First-principles data

With r2SCAN, we obtain for O4SiTc [Cmmm] a bulk modulus K of 278 GPa.

Calculations on FrK2As [P-3m1] with r2SCAN yield a bulk modulus K of 12 GPa.

With r2SCAN, we obtain for nickel cobalt sulphide (NiCo2S4) [Fd-3m] a bulk modulus K of 135 GPa.

Calculations on Cl6FeW [Cm] with r2SCAN+U+rVV10 yield a bulk modulus K of 15 GPa.